Calculated properties

## Re₂GaGe₂ (space group I4/mmm, #139)
optB86b-vdW results
mean atomic volume: 14.6 Å³/atom